Computed values

crystal	space group	system	method	remark	result
N incorporated interstitially just under the mixed Co–Si termination of CoSi(100)	-	N coverage 10.3 atoms/nm² (8 per cell), most weakly bound atom at its most stable site 2.15–4.3 Å below the surface, the rest staying adsorbed	RPBE on rescaled rev-vdW-DF2 geometries	the same calculation in rev-vdW-DF2 missed its lab check on pure metals; a whole plane shifted sideways, so it may depend on the slab's size; metastable, as a structure with a displaced host atom lies over 1 eV lower; reference state: metastable, as a structure with another adatom moved lies over 1 eV lower	E_rel with respect to N_ads 1.75 eV
aqueous H2O + Si(OH)3(Ge(SiH3)3) reaction that gives Si(OH)4 + GeH(SiH3)3	-	1 mol dm⁻³ in pure water, undissociated forms, no explicit solvent	PBE0-D3(BJ)/SMD//B3LYP-D4	checked against only a few measurements	Δ_rG(25 °C) -83.9 kJ mol⁻¹
α-cristobalite SiO2(101) surface with 4.9 single silanol groups per nm²	-	Br atom (in Br2Sb; bonded to Sb; one of 2 alike) of the adsorbed product of the step O-H* + SbBr3 → O-SbBr2* + HBr, 0.61 nm⁻² coverage	r²SCAN on r²SCAN+rVV10 geometries	the product may have lower forms; less sure, as electrons probably drifted into a level that the hole pulls down	Bader charge on core-ionised Br, counting the hole's positive charge 0.15 e; gain in QTAIM electron population of the adsorbate due to the core hole (exaggerates the charge transfer) 0.15
tetragonal Hf2Si (dihafnium silicide)	I4/mcm	O_i-V_Hf	LAK + defect scattering theory	not checked against measurements	Δρ_0,avg/c in the dilute limit 102 μΩ cm per at.%
amorphous In-Zn oxide (In:Zn = 2:1)	-	O atom (bonded to 4 In; 2.89 Å from the defect) at interstitial H (charge -1; as H on metal; nearest metals In at 1.9 Å, In at 1.9 Å, In at 2.5 Å, In at 3.1 Å and In at 3.4 Å)	DFT (r2SCAN)	not checked against measurements; a learned potential made the glass; the structure isn't a minimum in HSE06; usually not the lowest form at this charge; includes a lasting rearrangement of the glass; without the cell's charged background, about 0.2 eV higher per unit of positive charge; with the core hole its sign may differ	ΔE_B(O 1s, initial state) with respect to the pristine-film O average 0.01 eV; initial-state contribution to the O 1s binding energy shift, referenced to the same atom with no defect present -0.13 eV
cubic TiC (titanium carbide)	Fm-3m	Y_Ti center, Δμ_i ≤ 0 and vacancy E_f ≥ 0 as the only bounds on the rich limits, no limits from other compounds	RPBE on r²SCAN geometries	not checked against measurements	heat of solution of bulk yttrium at the Ti-rich limit 1.96 eV; heat of solution of bulk yttrium at the C-rich limit 1.46 eV
amorphous oxide of In and Zn in the atomic ratio 1:3	-	Zn atom (bonded to 4 O; 3.77 Å from the defect) at an O vacancy holding two H (charge +2; as one H on metal and a hydroxyl; the missing O was bonded to 4 Zn; nearest metals Zn at 1.9 Å, Zn at 1.9 Å, Zn at 2.1 Å, Zn at 3.2 Å and Zn at 3.4 Å)	HSE06 on r²SCAN geometries	such values missed their lab check; a learned potential made the glass; the sign means little, as η is near 1	QCC C_Q for Zn-67 -10.5 MHz
cyclo[CCH(O)CH2CH2CHCHCH2CH2]* → cyclo[CCH(O)CH2CH2CCHCH2CH2]* + H* on Ir(100)	-	-	RPBE//rev-vdW-DF2	not checked against measurements	ΔE_rxn (species adsorbed separately) -0.51 eV
pristine surface of amorphous HfO2	-	reacted MeOH (split into CH3O (on Hf) and H (on O)), 0.84 nm⁻² coverage	r²SCAN on r²SCAN+rVV10 geometries	one small patch, and a learned potential made the glass; other products may be lower	vacuum level (VL) shift due to the adsorbate, referenced to the adsorbate-free surface -0.31 eV
orthorhombic Ni2Si (dinickel silicide)	Pnma	freestanding 1.75 nm thick membrane with (001) surface orientation, made, 30-atomic-layer slab, Ni-terminated on both sides, unrelaxed spacing of 0.64 Å to the subsurface Si layer	DFT (r2SCAN)	-	electronic density of states at the Fermi energy, N(E_F) 0.475 states/(eV atom)
rutile tin dioxide	-	F_O-In_Sn, charge +1, spin 1/2, about Cs symmetry, nucleus: Sn with 6 O at 2.01 to 2.18 Å, 2.18 Å from the atom with the most spin	hybrid DFT (HSE06)	the isotropic part lacks core polarization	a_iso(¹¹⁹Sn) 107 MHz; anisotropic ¹¹⁹Sn hyperfine coupling constant b (A∥ = a + 2b) 5.61 MHz
β2(2×4) GaAs (001) slab with an otherwise bare surface	-	reaction AsH3(g) + Cl* → AsH2* + HCl(g) (exchange with a surface group; the molecule's H atom bonds to the surface group's Cl atom, and the rest of the molecule stays on the surface) at a surface Ga atom at the trench's edge, H adsorbed on a neighbouring As atom, 2.55 nm² slab cell	transition-state theory on r²SCAN+rVV10	not checked against measurements	log₁₀ of the rate of crossing the barrier from the gas, per free site, in s⁻¹, at p = 1 Torr and T = 400 °C -6.2; log₁₀ of the rate of crossing the barrier from the gas, per free site, in s⁻¹, at p = 1 Torr and T = 550 °C -4.4; log₁₀ of the rate of crossing the barrier from the gas, per free site, in s⁻¹, at p = 1 Torr and T = 700 °C -3.2; log10 k (s⁻¹) for barrier crossing from the adsorbed state, 400 °C -1.0; log10 k (s⁻¹) for barrier crossing from the adsorbed state, 550 °C 1.6; log10 k (s⁻¹) for barrier crossing from the adsorbed state, 700 °C 3.4
hexagonal Ti5Si3 (pentatitanium trisilicide)	P63/mcm	bromine interstitial migration	r²SCAN+rVV10 on rescaled r²SCAN geometries	not checked against measurements	migration energy for three-dimensional diffusion excluding zero-point energy 6.79 eV; energy barrier to diffusion in 3D with zero-point vibrational energy from r2SCAN 6.78 eV
hexagonal TiB2 (titanium diboride)	P6/mmm	Mn_B center, Δμ_i ≤ 0 and vacancy E_f ≥ 0 as the only bounds on the rich limits, no limits from other compounds	optB86b-vdW on r²SCAN geometries	not checked against measurements; may not be converged with the cell's size	heat of solution of bulk manganese at the Ti-rich limit 4.23 eV; heat of solution of bulk manganese at the B-rich limit 5.87 eV
hydroxylated α-Al2O3(1-102) surface with 4.1 terminal and 4.1 bridging OH groups per nm²	-	band of the O-H stretch of OH bonded to three Al (one mode per cell) at the reacting site after the step O-H* + HfCl4 → O-HfCl3* + HCl, computational cell 1.2 nm² in area	r²SCAN+rVV10	the product may have lower forms	mean length of the bonds involved in the stretch 0.964 Å; longitudinal Cartesian force constant between the bonded atoms 47.9 eV/Å²
reaction TiCpCl3* → TiCl3* + (Cp)* on Al-terminated Al3Ti(110) precovered with 2.9 CH3CH(CH2)CH3 per nm²	-	slab area 1.4 × 10⁻¹⁴ cm² per cell	RPBE//rev-vdW-DF2	the barrier may be too high, as the path starts above the reactants' lowest state; the layer rearranges into a higher form than its reference, and a lower one may exist; the search may have missed a lower arrangement of the layer	E_TS − E(gas-phase reactant) 3.25 eV
clean RuAl(110) surface	-	ordered monolayer of the phosphonic acid C6H7O3P (R-PO(OH)2 → RPO3* + H2, R = phenyl), grafting density 3.99 molecules/nm², 2 per simulation cell	r²SCAN+rVV10 on rev-vdW-DF2 geometries	not checked against measurements; r2SCAN+rVV10's magnetism here may be an artefact	grafting energy per molecule from the vapour onto the ungrafted surface (favourable when negative) -2.38 eV; Φ_bare 4.81 eV
zincblende Si0.5Ge0.5	-	Ag_Si center, an ordered alloy, charge +1, spin 1, about Cs symmetry, nucleus: Ge with 3 Si at 2.37 to 2.40 Å and 1 Ag at 2.53 Å, 4.16 Å from the atom with the most spin, mean of 2 alike	hybrid DFT (HSE06)	the isotropic part lacks core polarization	isotropic component of the germanium-73 hyperfine tensor -18.1 MHz; b(⁷³Ge) (hyperfine tensor with A∥ = a + 2b) -7.05 MHz
structurally rearranged OH-functionalized amorphous Ta2O5 that has adsorbed 1.6 HCl molecules per square nanometer	-	periodic surface cell, 1.27 nm² in area	r²SCAN+rVV10	one patch of a glass that a learned potential made; the starting surface has a lower form	vacuum level offset between the modified and unmodified surfaces (modified minus unmodified), referenced to the bulk-like region of the slab 0.78 eV
solid In2(tBu)4(C2H6NO)2 (C2H6NO has SMILES CN(C)[O-])	-	molecular crystal, space group P-1, 2 formula units per primitive cell, hypothetical packing copied from the Ga analogue	rev-vdW-DF2	the real compound may be bridged, and far less volatile	In-O bond length (avg.) 2.193 Å; In-C bond length (avg.) 2.235 Å; In-N bond length (avg.) 2.346 Å; shortest intermolecular O···H distance 2.46 Å; shortest intermolecular d(H···H) 2.23 Å; shortest intermolecular C···H distance 2.95 Å
monoclinic ZrO2(-111), bare	-	reaction InMe3 → InMe2* + Me* (dissociative adsorption), simulation box cross-sectional area: 1.33 nm2	r²SCAN+rVV10	-	zero-point energy correction to the adsorption energy before reaction 0.00 eV; zero-point correction to the overall reaction energy from separated reactants to product -0.01 eV
amorphous oxide of In and Zn in the atomic ratio 1:1	-	In atom (bonded to 5 O; 2.58 Å from the defect) at interstitial H (charge +1; as a hydroxyl; nearest metals In at 2.6 Å, In at 2.7 Å, In at 2.7 Å, In at 2.8 Å and In at 2.9 Å)	HSE06 on r²SCAN geometries	such values missed their lab check, which had only other elements; a learned potential made the glass	quadrupole coupling constant C_Q of ¹¹⁵In -125 MHz
bare AlN(10-10)	-	reaction N2H4 → NHNH2* + H* (dissociative adsorption), 0.93 nm² cell	r²SCAN+rVV10	-	product-state bond length of the newly formed H–N bond 1.02 Å; product-state bond length of the newly formed N–Al bond 1.91 Å
beta-Ga2O3	C2/m	Li on Ga's site next to Zr on Ga's site, in its lowest form at each charge	DD-r²SCAN	its two charges lie on unlike sites or axes; not checked against measurements	(-1/0) acceptor level above the valence band 1.98 eV; pressure dependence of the (0/-1) level above E_V, d(E_T − E_V)/dP 15 meV/GPa; pressure coefficient of the depth of the (0/-1) charge transition level below the conduction band edge 30 meV/GPa